{"compound": "Mg₂Ag", "space_group": "I4/mmm, tetragonal", "system": "substitutional indium on the magnesium site (In(Mg)), 1 in 18", "method": "PBE", "remark": "doubtful", "density of states within about 0.4 eV of the Fermi level [states/eV per atom]": 0.252}